{"formula": "CrSiTe3", "sg": "R-3", "case": "sheet, 1 layer", "xc": "rev-vdW-DF2", "ionization potential [eV]": 5.1}
{"formula": "scandium indium sulfide ScInS3", "sg": "P21/m", "case": "sheet, N = 2 layers", "xc": "HSE06+D3", "calculated min. direct gap [eV]": 3.124, "hole effective mass mh* harmonically averaged over directions [m₀]": 0.873}
{"formula": "V2PdAgS4", "sg": "P-3m1", "case": "neutral V-on-Ag antisite, 32-atom cell", "xc": "DFT (r2SCAN)", "remark": "doubtful", "DOS near EF (about ±0.4 eV) [states/eV per atom]": 0.487, "spin polarisation near the Fermi level [%]": 13.09, "net μ_spin per cell [Bohr magnetons]": 3.747, "maximum atom-resolved spin moment [Bohr magnetons]": 2.791}
{"formula": "lanthanum tin oxide La6SnO12", "sg": "R-3", "case": "O_i[0] center, relative to the pure elements, supercell of 38 atoms", "xc": "SevenNet-0 (machine-learned potential)", "formation enthalpy [eV]": 0.5}
{"formula": "Mg-La-Au-Zn compound MgLaAu4Zn2", "sg": "R-3m", "case": "(10-10)-oriented surface, 3.9 Å thick film", "xc": "r²SCAN+SOC", "calculated band gap [eV]": 0.0}
{"formula": "Zr3SiN", "sg": "Cmcm", "case": "(100) surface, 6.9 Å film", "xc": "DFT (r2SCAN)", "DOS near EF (about ±0.2 eV) [states/eV per atom]": 0.784}
{"formula": "Ag2SnS2Se", "sg": "Cmc21", "case": "(100) surface, 12.2 Å film", "xc": "r²SCAN+D3(BJ)", "surface energy per unit area [J/m2]": 0.3}
{"formula": "zirconium titanium tantalum silicide ZrTiTa3Si4", "sg": "P21", "xc": "rMS-RPBEl", "remark": "doubtful: it includes the strain energy of another functional's geometry", "mixing energy relative to Ti2Ta3Si4 and Zr2Ta3Si4 in the P21/c structure [meV atom⁻¹]": 4.780}
{"formula": "FrKScAgCl6", "sg": "F-43m", "xc": "DFT-PBEsol", "remark": "doubtful: the cell and its end members may not have kept one structure", "mixing energy relative to Fr2ScAgCl6 and K2ScAgCl6 in the Fm-3m structure [meV atom⁻¹]": 1.841}
{"formula": "Mo2S2SeTe", "sg": "P-6m2", "case": "I_Se center, 1 of 6 replaced", "xc": "HSE03", "calculated energy of the lowest unoccupied state relative to the highest occupied state [eV]": 0.000, "net μ_spin per cell [Bohr magnetons]": 0.999, "maximum atom-resolved spin moment [Bohr magnetons]": 0.257}
{"formula": "In2GaP2Sb", "sg": "Imm2", "case": "Si_Ga center, 1 of 5 replaced", "xc": "DFT (LDA)", "remark": "doubtful: it includes the strain energy of another functional's geometry", "substitutional energy [eV]": 1.2}
{"formula": "niobium molybdenum selenide NbMoSe4", "sg": "R3m", "case": "Nb_Mo[0] center, 24-atom supercell", "xc": "r²SCAN+D3(BJ)", "DOS near EF (about ±0.4 eV) [states/eV per atom]": 0.540}
{"formula": "platinum palladium telluride PtPd2Te6", "sg": "P-3m1", "xc": "v2-sregTM", "DOS near EF (about ±0.4 eV) [states/eV per atom]": 0.453}
{"formula": "TeSe5(100) slab", "sg": "C2", "case": "5.3 Å thick film", "xc": "DFT-PBEsol", "ionization potential [eV]": 5.8}
{"formula": "Sc-Mg-Cu compound ScMg2Cu2", "sg": "P-1", "xc": "HSE12s", "remark": "doubtful: the cells may differ in a second way, such as a distortion that only some of them made, so their differences needn't come from the stated change", "DOS near EF (about ±0.4 eV) [states/eV per atom]": 0.473}
{"formula": "In2TeSe", "sg": "P-6m2", "case": "Zn substituting for In (next to 1 In and 3 Te), 1 in 16", "xc": "r²SCAN+D3(BJ)", "substitutional energy [eV]": 0.7}
{"formula": "Ag-Cu compound Ag5Cu4", "sg": "Fmm2", "case": "(100)-oriented surface, 7.8 Å thick film", "xc": "DFT (r2SCAN)", "mean NN distance [Å]": 2.570, "vertical distance between the film's topmost and bottommost nuclei [Å]": 6.028, "minimum distance between any two atoms [Å]": 2.442}
{"formula": "Ti5Co7", "sg": "P-3m1", "case": "(10-10) surface, 8.2 Å film", "xc": "MEAM (force field)", "surface energy per unit area [J/m2]": 2.7}
{"formula": "Mn-Co-Al compound MnCo3Al4", "sg": "P4/mmm", "xc": "PET-OMat-S (machine-learned potential)", "compression modulus [GPa]": 162}
{"formula": "Ca2AgGaN", "sg": "P21/m", "xc": "MACE-MPA-0 (machine-learned potential)", "remark": "without LO-TO splitting", "highest-frequency Γ mode without LO–TO splitting [cm^-1]": 466}
{"formula": "Zr-Co-Pd compound ZrCo4Pd", "sg": "F-43m", "case": "Mn_Co center, 1 of 16 replaced", "xc": "DFT (r2SCAN)", "unit cell dimension a [Å]": 6.824, "mean dopant–neighbour distance over the 6 closest atoms [Å]": 2.447, "change in average atomic volume [%]": 0.993}
{"formula": "Ag4CuIn", "sg": "P3m1", "case": "(11-20) surface, 8.8 Å film", "xc": "hybrid DFT (HSE06)", "calculated band gap [eV]": 0.0}
{"formula": "InGa5PAs5", "sg": "Cm", "xc": "WC", "atomic volume [Å^3/atom]": 24}
{"formula": "samarium hydride SmH2", "sg": "Fm-3m", "xc": "DFT-PBEsol", "net magnetic moment μ [μB per atom]": 2.0}